Simulation summary

## monoclinic ScPtP (P2₁/m, #11)
r²SCAN results
unscreened plasma frequency: 1.86 eV
rms band velocity at the Fermi level: 3.37 ×10⁵ m/s
resistivity–mean free path product (ρλ): 50.0 ×10⁻¹⁶ Ω m²
smallest principal plasma frequency: 1.42 eV
highest plasma frequency ωp in any direction: 2.48 eV
ρλ product along the best axis: 29.0 ×10⁻¹⁶ Ω m²

## LuScO2 (R-3m)
r²SCAN results
unscreened plasma frequency: 1.51 eV
rms band velocity at the Fermi level: 2.87 ×10⁵ m/s
resistivity–mean free path product (ρλ): 67.8 ×10⁻¹⁶ Ω m²
smallest principal plasma frequency: 0.62 eV
highest plasma frequency ωp in any direction: 1.80 eV
ρλ product along the best axis: 49.0 ×10⁻¹⁶ Ω m²

## LaMg4In2 (P42/mnm)
r²SCAN results
unscreened plasma frequency: 3.44 eV
rms band velocity at the Fermi level: 4.53 ×10⁵ m/s
resistivity–mean free path product (ρλ): 20.2 ×10⁻¹⁶ Ω m²
smallest principal plasma frequency: 3.43 eV
highest plasma frequency ωp in any direction: 3.48 eV
ρλ product along the best axis: 19.9 ×10⁻¹⁶ Ω m²

## CsCl-type uranium monobismuthide
r2SCAN+rVV10 results
unscreened plasma frequency: 1.89 eV
rms band velocity at the Fermi level: 3.21 ×10⁵ m/s
resistivity–mean free path product (ρλ): 52.1 ×10⁻¹⁶ Ω m²
spin polarisation of the current: -33 %

## tetragonal YPd₂Si₂ (I4/mmm, #139)
r²SCAN results
unscreened plasma frequency: 5.59 eV
rms band velocity at the Fermi level: 6.99 ×10⁵ m/s
resistivity–mean free path product (ρλ): 11.2 ×10⁻¹⁶ Ω m²
smallest principal plasma frequency: 4.77 eV
highest plasma frequency ωp in any direction: 6.96 eV
ρλ product along the best axis: 7.61 ×10⁻¹⁶ Ω m²

## tetragonal CaIrN (P4₂/mmc, #131)
r²SCAN results
unscreened plasma frequency: 5.89 eV
rms band velocity at the Fermi level: 8.72 ×10⁵ m/s
resistivity–mean free path product (ρλ): 12.7 ×10⁻¹⁶ Ω m²
smallest principal plasma frequency: 2.23 eV
highest plasma frequency ωp in any direction: 7.04 eV
ρλ product along the best axis: 8.98 ×10⁻¹⁶ Ω m²

## rhombohedral KCu₄As₂ (R3̄m, #166)
r²SCAN results
unscreened plasma frequency: 4.00 eV
rms band velocity at the Fermi level: 6.30 ×10⁵ m/s
resistivity–mean free path product (ρλ): 21.1 ×10⁻¹⁶ Ω m²
smallest principal plasma frequency: 0.41 eV
highest plasma frequency ωp in any direction: 4.89 eV
ρλ product along the best axis: 14.1 ×10⁻¹⁶ Ω m²

## tetragonal ZrCo₄Si₂ (P4₂/mnm, #136)
r²SCAN results
unscreened plasma frequency: 3.29 eV
rms band velocity at the Fermi level: 2.68 ×10⁵ m/s
resistivity–mean free path product (ρλ): 14.6 ×10⁻¹⁶ Ω m²
smallest principal plasma frequency: 3.26 eV
highest plasma frequency ωp in any direction: 3.35 eV
ρλ product along the best axis: 14.5 ×10⁻¹⁶ Ω m²